Simulation summary

Formula & Symmetry & System & Theory & Remark & Result \\
\hline
Ni$_3$Si (trinickel silicide) & Pm-3m, no. 221 & vacancy-mediated Cd diffusion, Ni-site substitutional–vacancy pair, vacancy also on the Ni site & r2SCAN & not checked against measurements; an upper bound; activation energies built on it missed their lab check & 3D migration barrier 1.32 eV; highest transition-state energy among the impurity hops, referenced to the ground-state impurity–vacancy complex 0.36 eV \\
HfSi$_2$ (hafnium disilicide) & Cmcm, no. 63 & unsupported Ø 0.58 nm nanowire with [100] axial orientation, made, wire stoichiometry Hf$_2$Si$_4$, 6 atoms in the 1D unit cell & PBEsol on rescaled r²SCAN geometries & - & density of states at the Fermi level 0.768 states/(eV atom) \\
ZrSiO$_4$ (zirconium silicate) & I4$_1$/amd, no. 141 & substitutional N impurity at the O site ($\mathrm{N_{O}}$), total magnetic moment 1 μB for q = +4 and 2 μB for q = +3 & r2SCAN & it has rearranged away from the named sites; the same atoms are lower as another defect; one charge is never the lowest (negative U) & configuration coordinate displacement ΔQ for the +4/+3 transition 9.45 amu^½ Å; max. atomic displacement, +4/+3 1.23 angstrom \\
the aqueous cleavage of the Si-H bond of SiH-H on an edge of a ten-atom cage cut from silicon and capped with H, as on a (100) face (a cluster model of silicon) by HF with H3O⁺ & - & 3 further explicit waters, etchant at 1 mol/L, its parts already together, direct path with no adduct & r²SCAN-D4/SMD//B3LYP-D4 & this method missed its lab check & free energy of the pre-reaction complex with respect to the isolated reactants at 25 °C 34.1 kJ/mol; G(TS) − ΣG(isolated reactants) at 25 °C for Si–F formation and Si–H scission with transfer of 3 H 91.7 kJ/mol; free energy of the product complex with respect to the isolated reactants at 25 °C -32.0 kJ/mol \\
amorphous In-Ga-Zn oxide (In:Ga:Zn = 2:3:1) & - & O atom (bonded to 3 In and 1 Zn at 2.06 to 2.33 Å), defect-free, quenched sample 4 & r2SCAN & such values missed their lab check; a learned potential made the glass & ¹⁷O QCC (C_Q) 2.61 MHz; quadrupole asymmetry parameter η 0.76 \\
monoclinic zirconia & - & complex of a substitutional Ga impurity at the Zr site and a substitutional Nb impurity at the Zr site ($\mathrm{Ga_{Zr}}$–$\mathrm{Nb_{Zr}}$), charge +1, spin 1/2, about C1 symmetry, nucleus: Nb with 7 O at 1.93 to 2.31 Å, part of the defect, 4.1 Å from the atom with the most spin & PBEsol on HSE06 geometries & transition-metal guests' couplings missed their lab check; a lower, rearranged state exists & isotropic hyperfine parameter a(⁹³Nb) -0.22 MHz; axial part (A∥ − A$_{iso}$)/2 of the niobium-93 hyperfine tensor 0.29 MHz \\
amorphous InZnO_x (In/Zn = 5/1) & - & O atom (bonded to 3 In; 2.72 Å from the defect) at an O vacancy (charge 0; the missing O was bonded to 3 In and 1 Zn; nearest metals In at 2.1 Å, Zn at 2.1 Å, In at 2.1 Å, In at 2.4 Å and In at 3.8 Å) & HSE06 on r²SCAN geometries & such values missed their lab check; a learned potential made the glass; it may ionize in a larger cell; the sign means little, as η is near 1 & ¹⁷O QCC (C_Q) -1.49 MHz \\
SiO$_2$(101) (α-cristobalite, 4.9 single silanols/nm²) & - & reaction In-O-H* + TiCl4 → In-O-TiCl3* + HCl (next cycle's ligand exchange; following O-H* + InMe3 → O-InMe2* + CH4 and then O-InMe2* + H2O → O-InMe(OH)* + CH4 and then O-InMe(OH)* + H2O → O-In(OH)2* + CH4; the grafted In is bonded to one O and one OH of the surface), 1.63 nm² supercell & transition-state theory on HSE06-D3(BJ)//r²SCAN+rVV10 & r2SCAN+rVV10 missed its lab check on barriers; a lower path may exist; other bonds change too; the starting surface has a lower form & decadic logarithm of the unimolecular rate constant (s⁻¹) for reaction of the adsorbed complex at 100 °C 0.0; decadic logarithm of the unimolecular rate constant (s⁻¹) for reaction of the adsorbed complex at 200 °C 2.8; decadic logarithm of the unimolecular rate constant (s⁻¹) for reaction of the adsorbed complex at 300 °C 4.6; decadic logarithm of the unimolecular rate constant (s⁻¹) for reaction of the adsorbed complex at 400 °C 5.9 \\
surface step ZrBr$_4$* + AlH$_3$* → AlH$_3$Br* + ZrBr$_3$* at the Al-terminated (110) facet of D0_23-type ZrAl$_3$ & - & - & rev-vdW-DF2 & the barrier may be too low, as DFT didn't follow the whole path; a much lower path may exist & zirconium-bromine distance in the activated complex (bond being broken) 3.03 angstrom; TS Br···Al distance (bond formation) 2.57 angstrom; imaginary frequency of the transition state (magnitude, rigid slab) 9 cm⁻¹; total net Bader charge of the adsorbed species in the TS geometry -1.91 e; ZPE correction to E$_a$,fwd -0.02 eV \\
Sb-site-doped AlSb (F-43m) with 5.4×10²⁰ Si atoms per cm³ (3.12% of that sublattice) & - & periodic impurity array (q = 0), undoped r2SCAN+rVV10 latt. params., w/o SOC & TASK on r²SCAN geometries & not checked against measurements & E$_c$(L) − E$_{CBM}$ in the undoped host 0.373 eV; doping-induced shift of the L valley relative to the conduction band edge 0.003 eV; undoped-host Γ-valley offset E$_Γ$ − E$_c$ 0.956 eV; doping-induced change in the conduction valley offset E$_Γ$ − E$_c$ 0.004 eV \\
ordinary near-interface N atom in the Si$_3$N$_4$/Si(001) system & - & 2.0 Å into the amorphous Si3N4 from interface 2, total charge +1, reaction: H in a bond of the channel → H on the interface's N & HISS & one path at one site in one model; not checked against measurements & E$_a$ (forward) 2.33 eV; backward barrier 2.05 eV; reaction energy 0.28 eV \\
HfSiO$_4$ (hafnium silicate) & I4$_1$/amd, no. 141 & complex of a substitutional B impurity at the Si site and an O monovacancy ($\mathrm{B_{Si}}$–$\mathrm{V_{O}}$), charge 0, spin 1/2, about Cs symmetry, nucleus: O with 1 B at 1.39 Å and 2 Hf at 2.25 Å, 4.42 Å from the atom with the most spin & HSE06 & - & ¹⁷O isotropic hyperfine coupling constant -7.35 MHz; anisotropic ¹⁷O hyperfine coupling constant b (A∥ = a + 2b) -3.33 MHz; ¹⁷O quadrupolar coupling constant C$_Q$ 5.38 MHz; η 0.52; local spin population from Voronoi analysis 0.041 electrons; s-orbital spin population in the atom's PAW sphere 0.001 electrons \\
AlN (aluminum nitride) & - & substitutional Pt impurity at the Al site ($\mathrm{Pt_{Al}}$), charge -2, spin 1/2, about C1 symmetry, nucleus: Al with 4 N at 1.88 to 1.89 Å, 5.08 Å from the atom with the most spin & r²SCAN on HSE06 geometries & - & quadrupole coupling constant C$_Q$(²⁷Al) 0.18 MHz; local spin population from Voronoi analysis 0.004 electrons \\
a-Si$_3$N$_4$ with F and NH after structural rearrangement & - & one impact of a neutral 25 eV H atom, normal-incidence trajectory, lateral offset 1.77 Å from H (0.7 Å above top) and 1.30 Å from N (at top), T = 0 K, depths from the top host atom (positive into the slab) & r²SCAN molecular dynamics & one trajectory, not a mean; a learned potential made the glass & instantaneous separation r between the projectile and its nearest neighbour at 5.7 fs 0.82 angstrom; instantaneous separation r between the projectile and its nearest neighbour at 6.2 fs 0.86 angstrom; instantaneous separation r between the projectile and its nearest neighbour at 18 fs 1.90 angstrom; instantaneous separation r between the projectile and its nearest neighbour at 31 fs 1.75 angstrom; instantaneous separation r between the projectile and its nearest neighbour at 44.4 fs 1.70 angstrom; instantaneous separation r between the projectile and its nearest neighbour at 58.4 fs 2.08 angstrom \\
rutile SnO2 & P42/mnm & interstitial O, net spin 1 μB at charge +1 and 0 μB at charge 0 & HSE06 & - & trap level E$_t$ − E$_v$ (0/+) 0.92 eV; trap depth E$_c$ − E$_t$ (0/+) 1.94 eV \\
MoN (molybdenum mononitride) & Pnma, no. 62 & Pt in solid solution, element-rich limits at μ$_i$ = μ$_i$(pure element) or where a vacancy formation energy reaches zero, other compounds neglected & optB86b-vdW on r²SCAN geometries & not checked against measurements; the perfect host can distort, which makes this less sure; this route is in doubt & equilibrium E$_a$ for interstitial diffusion from the ground-state site, Mo-rich 6.78 eV; equilibrium E$_a$ for interstitial diffusion from the ground-state site, N-rich 7.85 eV \\